Calculated properties

Crystal & Symmetry & Case & Theory & Result \\
\hline
EuPtTiTe$_5$ & Pm, no. 6 & - & DFT (r2SCAN) & D$_{calc}$ 6.72 g cm⁻³; energy relative to the most stable decomposition products 68 meV/atom; atomization energy per atom 3.88 eV atom⁻¹; density of states at the Fermi level 0.49 per eV per atom \\
La$_5$Cu$_2$As & P2$_1$/c, no. 14 & spin-paired calculation & DFT (r2SCAN) & D$_{calc}$ 6.61 g cm⁻³; atomization energy per atom 4.25 eV atom⁻¹; density of states at the Fermi level 0.994 per eV per atom \\
Li$_3$Mn$_2$Ga$_2$Te$_7$ & C2, no. 5 & - & DFT (r2SCAN) & D$_{calc}$ 4.54 g cm⁻³; energy relative to the most stable decomposition products 52 meV/atom; atomization energy per atom 3.01 eV atom⁻¹; density of states at the Fermi level 0.29 per eV per atom \\
Li3BaHoO4 & Pc & - & DFT (r2SCAN) & D$_{calc}$ 5.25 g cm⁻³; energy relative to the most stable decomposition products 79 meV/atom \\